Calculated properties

Crystal & Symmetry & Theory & Mean distance from the Br site to its 2 nearest neighbours [Å] \\
\hline
monoclinic CdBr$_3$ & #5 & PBEsol & 2.585 \\